Simulation summary

| crystal | case | functional | remark | energy change from the stoichiometric interface (relative to F2 at 0 K, uncorrected) [eV per F added] |
|---|---|---|---|---|
| a shorted capacitor of polar (Pca21) ZrO2 (001) between Mo(110) electrodes | 8 cation planes thick, bcc Mo strained to fit the film, abrupt single-domain model, polarization counted from cubic fluorite, with 1/2 F added for each outermost cation at its top interface, polarized away from the top interface | RPBE on r2SCAN+rVV10 geometries | not checked against measurements; includes any change in the interface's reconstruction | -3.37 |